First-principles data

Task: estimate the ωB97M-V//ωB97X-D3(BJ) result for the gas-phase dissociation InF(NH2)⁺ → InF + NH2⁺ (remark: not checked against measurements).
Answer: dissociation energy at 0 K 4.19 eV

Task: estimate the scalar-relativistic MP2 result for the isolated neutral Kr–Sn diatomic system (lowest electronic state found, relative to the separated-atom limit) (remark: not checked against measurements).
Answer: interaction energy (0.9 Å apart) 343.9 eV, interaction energy (1 Å apart) 219.3 eV, interaction energy (1.1 Å apart) 144.8 eV, interaction energy (1.2 Å apart) 98.24 eV, interaction energy (1.3 Å apart) 67.75 eV and interaction energy (1.4 Å apart) 47.09 eV

Q: What does r²SCAN with semicore states give for a Ga atom (bonded to 4 O at 1.82 to 1.90 Å) in amorphous In-Ga-Zn oxide (In:Ga:Zn = 5:1:3) (defect-free, quenched sample 2) (remark: such values missed their lab check; a learned potential made the glass)?
A: The quadrupole coupling C_Q of ⁷¹Ga is 18.5 MHz.

Task: estimate the r²SCAN + harmonic transition-state theory on rescaled RPBE geometries and vibrations result for interstitial O diffusion in hexagonal Co (P6₃/mmc) (ferromagnetic, in the fastest direction, nearly isotropic, under 1 bar of O2, as if the solution stayed dilute and no compound formed) (remark: the same calculation in RPBE missed its lab check on diffusivities; this functional tends to overestimate metals' moments; beyond the dilute limit, so only a formal value).
Answer: log10 of the permeability in atoms/(m s) (100 °C) 9.7

Q: What does rev-vdW-DF2 give for dissociation of adsorbed CH₃N into CH₃* and N* on Si-terminated t-MoSi₂(112) (tetragonal) (remark: not checked against measurements; the surface itself rearranges)?
A: The reaction energy (each species adsorbed separately) is -0.69 eV.

Task: estimate the transition-state theory on ωB97M-V//r²SCAN+rVV10 result for the reaction Cl* + SiH4 → H* + SiH3Cl on Cl-terminated Si₀.₅Ge₀.₅(100)-(2×1) (one Cl per dimer atom) (A = 1.22 nm², P = 10 Pa) (remark: r2SCAN+rVV10 missed its lab check on sticking probabilities; one random arrangement of the alloy).
Answer: log10 of the net rate per site in s⁻¹, ignoring competing reactions (150 °C) -12.8, log10 of the net rate per site in s⁻¹, ignoring competing reactions (250 °C) -10.0, log10 of the net rate per site in s⁻¹, ignoring competing reactions (350 °C) -8.1 and log10 of the net rate per site in s⁻¹, ignoring competing reactions (450 °C) -6.6

Q: What does ωB97M-V/SMD//B3LYP-D4 give for the third transition state in the aqueous cleavage of the Y-O bond of Y(OH)F(H2O)-OY(OH)2(H2O) (a cluster model of Y2O3) by HF (3 further explicit waters, etchant at 1 mol/L, a path on which the metal first binds the new group; at this point: Y-O breaks)?
A: The Y-O Wiberg bond order (bond to the leaving group) is 0.10, the intrinsic atomic orbital charge on the central Y is 1.52 e and the intrinsic atomic orbital charge on the leaving O is -0.69 e.

Q: What does DFT-HSE06 give for Sc- and W-codoped o-Hf₀.₅Zr₀.₅O₂ (Pca2₁), Sc at 6.25% and W at 3.12% of the cation sublattice (mechanically free, single Zr₁₅Hf₁₄Sc₂WO₆₄ SQS, monodomain, long axis as 1, polarization as 3, sign of P taken from the fluorite reference) (remark: not checked against measurements)?
A: The elastic constant C11 is 330 GPa, the elastic constant C22 is 399 GPa, the elastic constant C33 is 393 GPa, the elastic constant C23 is 126 GPa, the elastic constant C13 is 89 GPa and the elastic constant C12 is 124 GPa.